First-principles data

Task: estimate the harmonic transition-state theory on optB88-vdW//rev-vdW-DF2 result for the elementary step RuOF₄* → RuF₄* + O* on C₂H₅-covered Ru(0001) with 4.9 preadsorbed C₂H₅ per nm² (cell cross-section 1.02 nm^2) (remark: the same calculation in rev-vdW-DF2 missed its lab check on clean surfaces' barriers; the layer has a lower arrangement that the search missed; the saddle has no imaginary mode on a rigid slab; the search may have missed a lower arrangement of the layer; any barrier to entering the layer is left out; may be too fast, as any rise to the separated fragments isn't counted).
Answer: log10 γ (reaction probability per gas-phase collision with the surface, no blocking by the layer, 300 °C) 0.0

Task: estimate the harmonic transition-state theory on rev-vdW-DF2 result for the reaction Rh(EtCp)(cod)* → Rh(cod)* + (EtCp)* on Rh(211) precovered with 11.2 H per nm² (1.78 nm² cell, cod: 1,5-cyclooctadiene) (remark: this method missed its lab check on clean surfaces' barriers; may be too fast, as any rise to the separated fragments isn't counted).
Answer: log10 γ (reaction probability per gas-phase collision with the surface, no blocking by the layer, 300 °C) 0.0